Computed values

* cubic Al3Sc [#221], substitutional Ag impurity at the Sc site (Ag_Sc): r2SCAN relaxation volume in a 216-site supercell 0.3 Å3, d_min(defect–Al) 2.87 Å, Bader charge of the Ag defect atom -0.71 e
* cubic Ni3Si [#221], antisite Si on the Ni sublattice (Si_Ni): r2SCAN relaxation volume in a 128-site supercell 1.7 Å3, net atomic charge of antisite Si from Bader analysis 0.45 e
* AlAs, complex formed by an interstitial H atom and an As vacancy (H_i–V_As), global-minimum configuration found for each charge state: HSE06 (remark: not checked against measurements) relaxation volume in charge state +2 with the Fermi level at the valence band maximum 8.4 Å3, relaxation volume of the defect with charge +2, electron chemical potential at the CBM 1.7 Å3, strain derivative of the defect formation energy, dE_f/dε, for biaxial tension in the (001) plane, q = +2, E_F at the VBM -41 meV/%, lowest slope of formation energy vs. tensile strain among defect orientations, uniaxial stress along [110], charge +2, Fermi level at the valence band maximum -26 meV/%, formation energy change per unit tensile strain under [110] uniaxial stress, highest value over orientations, q = +2, E_F at the valence band maximum -15 meV/%
* TaSi2 [P6222], off-center P on Ta's site: r2SCAN relaxation volume in a 243-site supercell 2.5 Å3, d_min(defect–Si) 2.31 Å, displacement of the P defect atom from its site center 0.81 Å, Bader charge of the P defect atom -1.02 e
* Ni, substitutional Ru impurity (Ru_Ni): PBEsol (remark: the same calculation in RPBE missed its lab check) Ω_rel 3.9 Å3, dE_f/dε for biaxial strain in the (111) plane, tension positive -79 meV/%, formation energy change per unit tensile strain under [100] uniaxial stress -15 meV/%
* monoclinic HfO2 [P21/c], N on O's site next to interstitial H, in its lowest form at each charge: DD-r²SCAN (remark: not checked against measurements) relaxation volume ΔV_rel of the 0 charge state 0.8 Å3, slope of the defect formation energy versus biaxial strain in the (001) plane (tensile positive) for charge state 0 -91 meV/%, slope of defect formation energy vs. axial tensile strain, uniaxial stress in the [100] direction, q = 0 -6 meV/%
* rock-salt ZrN [#225], complex formed by a N vacancy and a substitutional S impurity at the N site (V_N–S_N), in the lowest-energy configuration along its migration path: PBEsol (remark: a rival form or path lies close; not checked against measurements) Ω_rel 10.9 Å3
* wurtzite ZnO [P63mc], interstitial O, in its lowest form at each charge: r2SCAN (remark: not checked against measurements) relaxation volume ΔV_rel of the 0 charge state 10.8 Å3, slope of the defect formation energy versus biaxial strain in the (001) plane (tensile positive) for charge state 0 -120 meV/%, strain sensitivity of the defect formation energy under [100] uniaxial tensile stress, signed minimum over orientations (q = 0) -42 meV/%, strain derivative of the defect formation energy for uniaxial stress along [100] (tensile strain positive), charge state 0, maximum over defect orientations -10 meV/%